Computed values

Within derived from AMSET without the carriers' screening of phonons (r2SCAN's bands fitted to HSE06's, with spin-orbit coupling), and from the phonons' Boltzmann equation (r2SCAN), magnesium mercury telluride (Mg₂HgTe₃) in Fdd2 (temperature: 300) is found to have a maximum p-type thermoelectric figure of merit at 900 K (κ_L scaled from 300 K) of 1.32.

Within derived from AMSET without the carriers' screening of phonons (r2SCAN's bands fitted to HSE06's, with spin-orbit coupling), and from the phonons' Boltzmann equation (r2SCAN), La₃Au₃Bi₄ intermetallic in I4̄3d (temperature: 300) is found to have a maximum p-type thermoelectric figure of merit at 900 K (κ_L scaled from 300 K) of 2.57.

Al₂GeS in I4̄2d was studied in derived from AMSET without the carriers' screening of phonons (r2SCAN's bands fitted to HSE06's, with spin-orbit coupling), and from the phonons' Boltzmann equation (r2SCAN), where its maximum p-type thermoelectric figure of merit at 900 K (κ_L scaled from 300 K) equals 0.56.

Within derived from AMSET without the carriers' screening of phonons (r2SCAN's bands fitted to HSE06's, with spin-orbit coupling), and from the phonons' Boltzmann equation (r2SCAN), rutile stannic oxide in P4₂/mnm is found to have a maximum p-type thermoelectric figure of merit at 900 K (κ_L scaled from 300 K) of 0.010.

Within derived from AMSET without the carriers' screening of phonons (r2SCAN's bands fitted to HSE06's, with spin-orbit coupling), and from the phonons' Boltzmann equation (r2SCAN), cesium gallium phosphide (CsGaP₂) in Cmme is found to have a maximum p-type thermoelectric figure of merit at 900 K (κ_L scaled from 300 K) of 0.93.

Within derived from AMSET without the carriers' screening of phonons (r2SCAN's bands fitted to HSE06's, with spin-orbit coupling), and from the phonons' Boltzmann equation (r2SCAN), barium mercury telluride (Ba₂HgTe₃) in Pnma (temperature: 300) is found to have a maximum p-type thermoelectric figure of merit at 900 K (κ_L scaled from 300 K) of 0.62.

Within derived from AMSET without the carriers' screening of phonons (r2SCAN's bands fitted to HSE06's, with spin-orbit coupling), and from the phonons' Boltzmann equation (r2SCAN+rVV10), yttrium tantalum sulfide (YTa₃S₆) in P6₃22 (temperature: 300) is found to have a maximum p-type thermoelectric figure of merit at 900 K (κ_L scaled from 300 K) of 0.36.

Within derived from AMSET without the carriers' screening of phonons (r2SCAN's bands fitted to HSE06's, with spin-orbit coupling), and from the phonons' Boltzmann equation (r2SCAN+rVV10), sodium magnesium arsenide (NaMgAs) in P4/nmm (temperature: 300) is found to have a maximum p-type thermoelectric figure of merit at 900 K (κ_L scaled from 300 K) of 0.81.